First-principles data

formula & space group & method & remark & result \\
\hline
Ca3 Nb1 O6 & R-3, no. 148 & r2SCAN & - & Vzz at the Ca nucleus -1.84 ×10²¹ V/m²; η of the EFG at Ca 0.21; Ca NQCC (absolute value) 1.81 MHz; Ca NQR frequency ν_NQR (highest line) 0.387 MHz \\
In5 Ru2 Zr4 & P2/m, no. 10 & r2SCAN & metallic, and in good metals electrons carry most of the heat & ratio of bulk modulus to shear modulus 1.95; longitudinal wave speed cL 4.56 km s⁻¹; transverse acoustic velocity 2.51 km s⁻¹; average sound velocity 2.80 km s⁻¹; θ_Debye 301 K; theoretical minimum κL 0.70 W/m-K \\
B4 Ba5 O14 Te1 & P4/mnc, no. 128 & r2SCAN shifted to the HSE06 gap & - & direct absorption edge (α = 1 μm⁻¹) 5.03 eV; calculated absorption onset energy minus bandgap 0.37 eV; direct absorption edge (α = 10 μm⁻¹) 5.91 eV; α at 589 nm (direct transitions only) 0.00 per μm; limiting efficiency of a 0.5-micrometre-thick solar cell based on the direct absorption spectrum 0.0 % \\
HfTi2Ir2In3 & Amm2 & r2SCAN & - & ⟨V_Bader⟩(Hf) 13.7 Å³; ⟨V_Bader⟩(Ti) 10.6 Å³; ⟨V_Bader⟩(Ir) 23.5 Å³; ⟨V_Bader⟩(In) 21.7 Å³ \\